Calculated properties

Crystal, System, Functional, Remark, Result
low-cristobalite SiO2(101) (single-silanol coverage: 4.9 nm⁻²), "band of the bend of OH bonded to Si (mixed with the Si-O stretch of OH bonded to Si; motion of the slab's own bonds; the lower in wavenumber of 2 such; 4 modes per cell) at the reacting site after the step O-H* + HfCp2Cl2 → O-Hf(C5H5)2Cl* + HCl, lateral cell size 1.6 nm²", GGA-PBEsol, such values missed their lab check in r2SCAN+rVV10; the product may have lower forms, harmonic wavenumber (intensity-weighted mean) 873 cm-1
a Ga dangling bond (backed by three N) with added F near the interface of SiO2 on GaN(1-100), 0.7 Å into the GaN from interface 2, HSE06 hybrid DFT, one site in one model; shallow levels aren't counted; a lower structure may be missing, stable charge across the gap of GaN 0.00 e